Computed values

When gaseous AlBr3(CO) (name: tribromo(carbonyl)aluminium) is calculated with ωB97X-D3(BJ), the center-to-ligand Al-Br separation is 2.244 angstrom, the Al–C separation is 2.194 angstrom, the θ_Br-Al-Br is 118 °, the minimum Br-Al-C angle is 97 ° and the max. bond angle Br-Al-C is 98 °.